Simulation summary

r2SCAN gives GdCs₅O₄ [#11] a theoretical density of 5.40 g/cc, an E_hull (compound itself excluded from the hull) of 14 meV per atom and a cohesion energy of 3.66 eV/atom.
r2SCAN+rVV10 gives Sn₄Ir₄Cs₃ [#217] a theoretical density of 9.50 g/cc, a cohesion energy of 4.22 eV/atom and a density of states at the Fermi level of 0.495 per eV per atom.
r2SCAN+rVV10 predicts that cubic ScF₃ has a theoretical density of 2.60 g/cc, an E_hull (compound itself excluded from the hull) of 9 meV per atom and a cohesion energy of 5.99 eV/atom. Measurements on it find a density of 2.5 g/cm³ and a cohesive energy of 5.86 eV per atom (heats of formation).
BEEF-vdW gives Hf₅Ge₃Si [#193] a theoretical density of 11.42 g/cc and a density of states at the Fermi level of 0.37 per eV per atom.